Calculated properties

formula	symmetry	system	theory	remark	result
gaseous Ru(NMe2)2⁺	-	doublet, cation of: bis(dimethylamido)ruthenium	B2GP-PLYP-D3(BJ)//ωB97X-D3(BJ)	spin-contaminated	electronic energy of the quartet relative to the doublet 0.26 eV
hydrolytic cleavage of the silicon–carbon bond in Si(CH₂SiH₃)₂F-CH₂SiH₃ (a molecular model for SiC or SiCO) by liquid water	-	associative pathway in pure water, 3 extra explicit H2O	PBE0-D3(BJ)/SMD//B3LYP-D4	this method missed its lab check	G_rel of the reactant complex (RC) at 25 °C, with the infinitely separated reactants set to zero 20.0 kJ mol⁻¹; free energy of the Si–O bond-forming transition state TS1 relative to the isolated reactants at 25 °C 119.3 kJ mol⁻¹; free-energy difference at 25 °C (first intermediate, an adduct, minus separated reactants) 110.0 kJ mol⁻¹; free energy of intermediate 2 (an adduct) with respect to the isolated reactants at 25 °C 109.6 kJ mol⁻¹; Gibbs energy of the third transition state relative to the separated reactants (Si-C breaks and 2 H transfers, 25 °C) 177.3 kJ/mol; product-complex free energy at 25 °C, referenced to the free reactants -64.9 kJ mol⁻¹
diamond cubic Si	Fd-3m	F on Si's site, neutral, 1 unpaired electron, F relaxed off the site, like an interstitial beside a vacancy, 1e20 defects/cm³	r²SCAN + T-matrix and Boltzmann transport	this method missed its lab check; leaves out scattering by the defect's spin or reorientation; rough, as its spin state depends on the k-points; rough, as an atom is too loosely held to be harmonic	mean phonon-defect scattering rate τ⁻¹ at 1 THz from the force-constant perturbation V_K alone 1.1 ns⁻¹; mean phonon-defect scattering rate τ⁻¹ at 1.5 THz from the force-constant perturbation V_K alone 14 ns⁻¹; mean phonon-defect scattering rate τ⁻¹ at 2 THz from the force-constant perturbation V_K alone 450 ns⁻¹; mean phonon-defect scattering rate τ⁻¹ at 3 THz from the force-constant perturbation V_K alone 110 ns⁻¹; mean phonon-defect scattering rate τ⁻¹ at 4 THz from the force-constant perturbation V_K alone 150 ns⁻¹; mean phonon-defect scattering rate τ⁻¹ at 6 THz from the force-constant perturbation V_K alone 170 ns⁻¹
gas-phase reaction Al(Me-amd)I2 → Al(CH3)I2 + CH3NCNCH3	-	Me-amd: N,N'-dimethylacetamidinate	transition-state theory on CCSD(T)//PBE0-D3(BJ) with Lindemann falloff	the same calculation in ωB97M-V missed its lab check on main-group rates; the saddle lies below the separated products; a bond opens before this saddle, over an unknown barrier	log10 of the upper limit to the rate constant in s⁻¹ at 300 °C in 100 Pa of N₂ -10.2
gas-phase dissociative ionization e⁻ + InCl(NEt2) → InCl + NEt2⁺ (rearranged) + 2 e⁻	-	-	ωB97M-V//ωB97X-D3(BJ)	not checked against measurements	thermodynamic threshold energy at 0 K 5.63 eV
polar orthorhombic Pca2₁ Hf₀.₅Zr₀.₅O₂ with an O vacancy at the 180° domain wall on (010)	-	Pbca-like wall with tetragonal mode reversed and polar layers in registry, layered cation order along c, q = +1, defect at (0.25, 0.75, 0.25) in the nonpolar parent cell, 3-fold coordinated O site, one defect per 53 Å² of wall, wall motion with O passing through the cation plane	LDA on r²SCAN+rVV10 geometries	not checked against measurements	domain-wall propagation barrier in the absence of the defect, at equal wall area 0.766 eV
amorphous InGaZnO₄ generated with a cooling rate of 270 K/ps	-	O atom (bonded to 2 In and 2 Zn at 1.90 to 2.28 Å) (the lower in coupling of 2 such), defect-free, melt-quenched sample 6	HSE06 on r²SCAN geometries	such values missed their lab check; a learned potential made the glass	¹⁷O NMR quadrupolar coupling parameter C_Q -4.08 MHz
HfO₂	Pca2₁	C at the O position paired with Mg at the Hf position (C_O–Mg_Hf), ground-state structure at each charge state q	DD-r²SCAN	not checked against measurements	lowest principal elastic dipole moment at charge +4 and E_F = E_v (positive sign: defect expands the lattice) -3.3 eV; second-largest principal value of the elastic dipole tensor P_ij at q = +4 with the Fermi level at the valence band edge (positive sign for expansion) 8.2 eV; highest principal component of the elastic dipole tensor, P_max (charge state +4, Fermi level at the valence band maximum, positive for expansion of the host) 20.6 eV
sinoite (Si₂N₂O)	-	F at the O position paired with a Si vacancy (F_O–V_Si), charge -2, spin 1/2, about C1 symmetry, nucleus: N with 2 Si at 1.62 to 1.63 Å, 3.0 Å from the atom with the most spin	DFT-HSE06	-	¹⁴N principal hyperfine coupling constant (smallest in magnitude) 14.7 MHz; nitrogen-14 hyperfine interaction tensor eigenvalue with the middle absolute value 14.9 MHz; A(¹⁴N) principal value (largest in magnitude) 24.3 MHz; core contribution to A_iso(¹⁴N) -2.79 MHz
amorphous Al2O3 with 7.2 OH per nm²	-	reaction O-[C3H9Si]* + Mo(MeCp)(CO)2(NO) → O-Mo(CO)2(NO)* + [C3H9Si]MeCp (Mo(MeCp)(CO)2(NO) = dicarbonyl(methylcyclopentadienyl)(nitrosyl)molybdenum) at a full inhibitor layer of (dimethylamino)trimethylsilane (bound by SiMe3(NMe2) + H* → SiC3H9* + C2H7N; 2.7 per nm²), 1.11 nm² cell, gas at 10 Pa	transition-state theory on ωB97M-V//r²SCAN+rVV10	not checked against measurements; one patch of a glass that a learned potential made; the slab has a lower form; with estimated vibrations	log10 of the net rate per site in s⁻¹ at 150 °C, ignoring competing reactions -33.0; log10 of the net rate per site in s⁻¹ at 250 °C, ignoring competing reactions -27.2; log10 of the net rate per site in s⁻¹ at 350 °C, ignoring competing reactions -23.3
a single Cu adatom on Mo(110) with In in a quarter of its top layer	-	-	r²SCAN+rVV10	not checked against measurements; the added element's arrangement is assumed	hopping barrier along the easiest diffusion direction 0.721 eV
gas-phase dissociative ionization e⁻ + Me-amd → CH3NC(CH3)N⁺ (rearranged) + CH3 + 2 e⁻	-	parent molecule: the neutral radical of the N,N'-dimethylacetamidinato ligand	CCSD(T)//ωB97X-D3(BJ)	not checked against measurements	thermodynamic threshold energy at 0 K 9.88 eV
Al₂Lu	Fd3̄m	off-stoichiometric, +0.2 at.% Al	r²SCAN + transition-state theory with r²SCAN vibrations	this method missed its lab check on diffusion in compounds; a lower path may exist	-d ln D/d(1/k_BT) at 300 °C, D being the net-transport (not tracer) diffusivity of Al 2.32 eV; log10 of the mass-transport (non-tracer) diffusion coefficient of Al in cm²/s at 100 °C -36.6; log10 of the mass-transport (non-tracer) diffusion coefficient of Al in cm²/s at 300 °C -25.8; log10 of the mass-transport (non-tracer) diffusion coefficient of Al in cm²/s at 400 °C -22.7; Arrhenius prefactor of the net-transport (non-tracer) diffusivity of Al 3e-06 cm²/s; activation volume describing the pressure dependence of the net-transport, non-tracer diffusivity of Al 1.14 atomic volumes
Cu	Fm-3m	free-standing 0.76 nm thick (110) film, 6 atomic layers, with 5.5 N atoms/nm² adsorbed in an ordered layer on the top face, 300 K, current along [1-10]	DFT-r2SCAN	not checked against measurements; the adsorbed layer is unstable against desorbing as molecules	ballistic conductance normalised to width 4.05 G₀/nm; specific ballistic conductance G_b/A 0.413 ×10¹⁵ S/m²; conductance per unit cross section relative to bulk in the ballistic limit 0.352; (σ/τ)/(σ/τ)_bulk at equal constant τ 0.189; ballistic conductance ratio G/G_clean (same crystallographic direction) 0.311
interstitial H in amorphous In-Zn oxide (In:Zn = 1:2)	-	charge -1, with H bonded to Zn at 1.64 Å, In at 1.83 Å, and 2.55 Å from the nearest O	DFT-r2SCAN	a learned potential made the glass; this method's wavenumbers just missed their lab check	highest hydrogen mode frequency, harmonic 1698 1/cm; Bader charge on H -0.42 e
HfZrO₄	Cmmm	F at the O position (F_O), Wyckoff 4g, CN = 1 (Hf) + 2 (Zr), ⟨d⟩ = 2.10 Å	r²SCAN with HSE06 band edges	a further charge may be stable; this method missed its lab check	max. stable charge state q 1 e; q_min (lowest stable charge state) 0.00 e
gas-phase ion-pair formation e⁻ + MoCl3(OEt) → MoCl2(OEt)⁺ + Cl⁻ + e⁻	-	-	PBE0-D3(BJ)//ωB97X-D3(BJ)	not checked against measurements	thermodynamic threshold energy at 0 K 7.74 eV
neutral Ru atom interacting with a neutral La atom in vacuum	-	lowest state found, impact parameter b = 0, vs. E_cm	scalar-relativistic Hartree-Fock	not checked against measurements	distance of closest approach at 3 eV 1.836 angstrom; distance of closest approach at 10 eV 1.641 angstrom; distance of closest approach at 30 eV 1.442 angstrom; distance of closest approach at 100 eV 1.201 angstrom; distance of closest approach at 300 eV 0.974 angstrom; distance of closest approach at 1000 eV 0.718 angstrom
amorphous In-Ga-O with In:Ga = 3:1	-	O atom (bonded to 2 In and 1 Ga; to 3 In and 1 Ga without the defect; 2.60 Å from the defect) at an O vacancy holding one H (charge +1; as H on metal; the missing O was bonded to 2 In and 1 Ga; nearest metals Ga at 1.8 Å, In at 2.6 Å, In at 2.6 Å, Ga at 2.9 Å and In at 3.6 Å)	HSE06 on r²SCAN geometries	such values missed their lab check; a learned potential made the glass	¹⁷O NMR quadrupolar coupling parameter C_Q 4.36 MHz
amorphous 2:2:1 indium-gallium-zinc oxide	-	In atom (bonded to 5 O; 3.38 Å from the defect) at interstitial H (charge +1; as a hydroxyl; nearest metals Ga at 2.2 Å, Ga at 2.5 Å, Ga at 2.7 Å, In at 2.8 Å and Ga at 3.3 Å)	HSE06 on r²SCAN geometries	such values missed their lab check, which had only other elements; a learned potential made the glass	indium-115 quadrupolar coupling C_Q -411 MHz
Rh	Fm-3m	free-standing 1.14 nm thick (100) film, 6 atomic layers, with 6.9 H atoms/nm² adsorbed in an ordered layer on the top face, 300 K, current along [001]	PBEsol on rescaled r²SCAN geometries	not checked against measurements	ballistic conductance per unit width for a Fermi level shift of -0.2 eV 23.6 G₀/nm; ballistic conductance per unit width for a Fermi level shift of -0.1 eV 22.4 G₀/nm; ballistic conductance per unit width for a Fermi level shift of +0.1 eV 22.8 G₀/nm; ballistic conductance per unit width for a Fermi level shift of +0.2 eV 24.4 G₀/nm
hydroxyl-terminated MgO(111) with 13.1 bridging OH groups per square nanometer	-	N atom (in C6H6N; bonded to H and C, and to 3 Mg of the surface; donating 2 H bonds to O) of the adsorbed product of the step OH* + aniline → NHPh* + H2O, at a coverage of 1.09/nm²	HSE06 ΔSCF on r²SCAN+rVV10 geometries	the product may have lower forms	binding energy E_b of the nitrogen 1s level with respect to the vacuum level of the surface without adsorbates (calibrated to one measured line) 400.06 eV
cubic In₂O₃ (Ia-3) doped with 1.9×10²¹ cm⁻³ Ta (6.25% of the In sites)	-	neutral dopant in a periodic supercell, site coordinated by 6 O, undoped r2SCAN lattice parameters, site symmetry 2, without SOC	HSE06 on r²SCAN geometries	not checked against measurements; another form is close in energy, and other methods may prefer it; the band is ill-defined at some k-points; the mass is rough, as the band is strongly mixed	folding-corrected band slope dE/dk at the Fermi surface relative to the undoped band's 0.81
Σ17 (530)/[001] symmetrical tilt grain boundary in fcc gold	-	-	PBEsol + SOC + Landauer transport	the same calculation in r2SCAN missed its lab check	resistance–area product (RA) 0.195 fΩ m²; mean electron reflection probability 14.9 %; areal Landauer conductance 0.7612 ×10¹⁵ S/m²
AlI₂/Al-terminated RuAl(100) with an O precoverage of 20.5 nm⁻²	-	surface cell area 1.07 nm²	rev-vdW-DF2	the surface itself rearranges; the layer rearranges into a lower form than its reference; may include a further rebuilding of the surface	q_ads (Bader) 1.07 e; adsorption-induced work function change 0.05 eV; top harmonic vibrational frequency of the adsorbed species 468 1/cm
gaseous Mo(CO)3(PF3)	-	name: tricarbonyl(trifluorophosphine)molybdenum	binary-encounter-Bethe (BEB) theory on Hartree-Fock orbitals with an ωB97M-V threshold	not checked against measurements; Hartree-Fock's electronic state may differ from DFT's	total electron ionization (EI) cross-section maximum 18.1 Å²; electron impact energy at maximum σ_ion 94 eV
tetragonal (P42/nmc) Hf0.5Zr0.5O2 with La on 6.25% of the cation sites and compensating vacancies on 1.56% of the O sites	-	clamped to the polar phase's (111) plane at 0% biaxial strain, in its own lowest orientation, one quasi-random Hf15Zr15La2O63 cell	DFT-r2SCAN	not checked against measurements; the tetragonal cell is distorted, and is tetragonal only on average	smallest pseudocubic lattice constant 5.120 angstrom; intermediate pseudocubic lattice constant 5.131 angstrom; longest pseudocubic axis 5.247 angstrom
normal-density amorphous SiO₂ generated by bond switching	-	reaction Si-O + H2O → Si-OH + H-O of one molecule with one Si-O bond, site selected as typical, Si–O distance 1.62 Å, first shell of 4 O for the attacked Si and 2 Si for the leaving O, Si–O–Si = 157°	r²SCAN+rVV10	the glass is a bond-switching model	zero-point contribution to the precursor-state energy (referenced to the gas-phase molecule and pristine glass) 0.09 eV; zero-point contribution to the energy of reaction (referenced to the isolated molecule and pristine glass) 0.14 eV
H-covered 4H-SiC(000-1) with bilayer steps	-	reaction Al(CH3)3(g) + H* → Al(CH3)2* + CH4(g) (exchange with a surface group; the two bonds swap partners) at a surface Si atom at a step's edge, 2.62 nm² cell	ωB97M-V//r²SCAN+rVV10 with a CCSD(T) cluster correction	not checked against measurements	binding energy before reaction (negative if bound) -0.76 eV; net reaction energy including product desorption, from separated reactants to separated products -0.21 eV; ΔE_rxn from the separated reactants to the adsorbed products, prior to desorption -0.39 eV; desorption energy of the volatile product 0.18 eV
Σ25 (430)[001] symmetric tilt grain boundary in fluorite CoSi2	-	-	DFT-r2SCAN	not checked against measurements; may include another fault beside the boundary; a lower structure may exist; may depend on the cell's size	work of separation into two free surfaces 3.01 J/m2
thermal ALD cycle RuO₄ / purge / N₂H₄ / purge for Ru on Ru(0001)	-	doses: 10 Pa for 2 s then 100 Pa for 10 s, with 5 s purges	a mean-field microkinetic model on RPBE//rev-vdW-DF2 (worse than guessing on published processes)	this model missed its lab check; no growth of Ru; that may be false, as this functional puts deposition too far uphill	net areal density of Ru atoms added per cycle at 100 °C 0.00 atoms/nm²; net areal density of Ru atoms added per cycle at 300 °C -0.038 atoms/nm²
zinc- and hafnium-codoped wurtzite AlN, with 4.17% and 4.17% of cation sites occupied, respectively	-	zero stress, one Al₄₄Zn₂Hf₂N₄₈ special quasirandom structure (SQS)	r²SCAN+rVV10	-	mean in-plane Born effective charge of N (plane normal to c) -2.56 e; average Born effective charge of N along the c axis -2.73 e